DFT results

Crystal	Symmetry	Method	Fermi-level density of states [per eV per atom]
Na4Np3VS8	R-3m	r2SCAN meta-GGA	0.17
Ti2Mn2RhIrAl2	P-4m2	r2SCAN meta-GGA	0.26
tetragonal Hf2ZnIn	I4/mmm	r2SCAN meta-GGA	0.69
tetragonal Y3Cu4B4C3	I4/mmm	r2SCAN meta-GGA	0.24
orthorhombic Zr2CuAl5	Pbam	r2SCAN meta-GGA	0.26
orthorhombic TmCoSi2	Cmcm	r2SCAN meta-GGA	0.42
orthorhombic Sc3P	Cmcm	r2SCAN meta-GGA	0.74
orthorhombic Mg2Au8Zn	Immm	r2SCAN meta-GGA	0.23